{"formula": "orthorhombic MoV2Zr", "sg": "Immm", "xc": "r2SCAN", "bare Drude plasma energy [eV]": 4.01, "minimum unscreened ħω_p over polarizations [eV]": 3.39, "first (lowest) plasmon energy [eV]": 13.96, "solar-weighted absorptance of an optically thick sample [%]": 39, "light transmittance τ_v of a 10 nm layer [%]": 18, "bandwidth of hyperbolic dispersion [eV]": 0.00}
{"formula": "hexagonal AlCoZr", "sg": "P-62m", "xc": "r2SCAN", "bare Drude plasma energy [eV]": 2.48, "minimum unscreened ħω_p over polarizations [eV]": 2.05, "first (lowest) plasmon energy [eV]": 16.73, "solar-weighted absorptance of an optically thick sample [%]": 44, "light transmittance τ_v of a 10 nm layer [%]": 15, "bandwidth of hyperbolic dispersion [eV]": 0.00}